When Nb single atom + V_Se(top) in free-standing 1T-PtSe2 monolayer (at the transition state for passing through) is calculated with r²SCAN+rVV10, the height above the sheet's mid-plane is -2.11 Å, the Bader charge of Nb is 1.23 e, the Hirshfeld moment of Nb is 1.65 μB, the net spin moment is 5 μB, the shortest Nb-Se distance is 2.39 Å and the shortest Nb-Pt distance is 2.90 Å.
We ran rev-vdW-DF2//r²SCAN+rVV10 on AlCl3 on the 2×1 reconstructed Si(100) surface terminated by one Br per dimer atom (coverage 0.85 per nm², intact) (remark: not checked against measurements) and found that its adsorption energy (against half a free Al2Cl6 molecule) is 0.17 eV.